Simulation summary

cubic MnPd7 (Fm-3m, No. 225), Va_Mn^×, simulation box of 32 atoms by PBEsol+DMFT (remark: not the ground state) → largest lasting moment of a d shell in the paramagnet 4.196 μB, largest instantaneous moment of a d shell 4.263 μB
orthorhombic Fe2RbTe3 (Cmcm, No. 63), Va_Rb^×, simulation box of 24 atoms by PBEsol+DMFT → largest lasting moment of a d shell in the paramagnet 1.601 μB, largest instantaneous moment of a d shell 2.260 μB
rhombohedral AgNi6S8 (R-3, No. 148) by PBEsol+DMFT → largest lasting moment of a d shell in the paramagnet 0.137 μB, largest instantaneous moment of a d shell 1.084 μB
monoclinic NbPd2Si2W (P21/m, No. 11), (010) face, 3.7 Å slab by PBEsol+DMFT → largest lasting moment of a d shell in the paramagnet 0.197 μB, largest instantaneous moment of a d shell 1.769 μB, mass enhancement of the quasiparticles 1.080
cubic AlNiPdRh (F-43m, No. 216), Zn_Ni, on 1 of 8 sublattice sites by PBEsol+DMFT → largest lasting moment of a d shell in the paramagnet 0.737 μB, largest instantaneous moment of a d shell 1.131 μB
tetragonal Co5Pt4 (I4/mmm, No. 139), (100) face, 7.8 Å slab by PBEsol+DMFT → largest lasting moment of a d shell in the paramagnet 1.680 μB, largest instantaneous moment of a d shell 1.944 μB, mass enhancement of the quasiparticles 3.800
Rb3NaRu2O8 (P-3m1) by PBEsol+DMFT → largest lasting moment of a d shell in the paramagnet 1.290 μB, largest instantaneous moment of a d shell 1.965 μB
FeIrB (Fdd2), (010) surface, 9.7 Å film by PBEsol+DMFT → largest lasting moment of a d shell in the paramagnet 2.522 μB, largest instantaneous moment of a d shell 2.758 μB
trigonal Mn2Rh3Sb (P-3m1, No. 164), (11-20) face, 8.7 Å slab by PBEsol+DMFT → largest lasting moment of a d shell in the paramagnet 4.147 μB, largest instantaneous moment of a d shell 4.222 μB
cubic F6HfMn (Fm-3m, No. 225) by PBEsol+DMFT → largest lasting moment of a d shell in the paramagnet 4.915 μB, largest instantaneous moment of a d shell 4.923 μB
hexagonal AuC2Cr4Ge (P-6m2, No. 187), (11-20) face, 4.3 Å slab by PBEsol+DMFT → largest lasting moment of a d shell in the paramagnet 1.151 μB, largest instantaneous moment of a d shell 2.259 μB, mass enhancement of the quasiparticles 1.891
hexagonal CrN2 (chromium dinitride) (P-6m2, No. 187), (11-20) face, 8.0 Å slab by PBEsol+DMFT → largest lasting moment of a d shell in the paramagnet 2.881 μB, largest instantaneous moment of a d shell 3.217 μB